With PBEsol, we obtain for a (10-10)-oriented AuCoCu4Sn6 surface [P-3m1, No. 164] (3.5 Å slab) a magnetization M of 0.08 μB/atom.